Crystal; Symmetry; System; Method; Remark; Result
Ta3Ti2CN4; P-6m2; on the lattice of Ta3V2CN4; r2SCAN meta-GGA; -; theoretical band gap 0.00 eV
ordered MgS0.5Te0.5; P3m1, #156; biaxial ε∥ = +0.75%, (0001) plane; HSE06 hybrid DFT; without LO-TO splitting; highest zone-center phonon frequency 344 cm-1
AgGaY2; P4/mmm, #123; -; DFT (PBEsol); -; "density of states within about 0.2 eV of the Fermi level 0.689 states/eV per atom; mean Fermi velocity 3.562 10⁵ m/s; shear modulus (Hill average) 33.95 GPa; Young's modulus (Hill average) 88.23 GPa; elastic constant C11 103.0 GPa; elastic constant C12 51.51 GPa"
Ta2CrRu; P4/mmm; -; HSE06 hybrid DFT; -; lowest optical phonon at the zone centre (negative if imaginary) 103.3 cm⁻¹